## Pt3SSe2Te3 (space group Cm), neutral Se vacancy defect (v_Se) (site 2 of 2), 27-atom supercell
r2SCAN+rVV10 results
mean outward shift of the defect site's first shell of neighbours: 0.095 Å
largest shift of a host atom: 0.232 Å

## Sn4Pd7NiHf4 (space group P-43m)
DFT (r2SCAN) results
computed band gap: 0.0 eV